WMo2S3Se3 (Cm, No. 8) by r²SCAN+D3(BJ) -> hole effective mass (harmonic mean over directions) 0.789 m₀
GeSb2SeTe3 (R3m), sheet, 1 layer by rev-vdW-DF2 (remark: doubtful: the gap is so narrow that the bands may be inverted) -> hole effective mass (harmonic mean over directions) 0.333 m₀
Bi2TeSSe (Pm) by RPBE+D3 -> hole effective mass (harmonic mean over directions) 0.276 m₀, excess enthalpy over a mechanical mixture of P2/m Bi2Te2Se and P2/m Bi2S2Se 21.62 meV/atom
Zr3TiCo4Sb4 (P-43m) by PBEsol -> hole effective mass (harmonic mean over directions) 1.317 m₀, Voigt–Reuss–Hill shear modulus 84.08 GPa, E_Hill 212.7 GPa, maximum phonon frequency at Γ (simulation cell) 269.9 cm⁻¹, excess enthalpy over a mechanical mixture of F-43m TiCoSb and F-43m ZrCoSb 12.58 meV/atom, VRH Poisson's ratio 0.265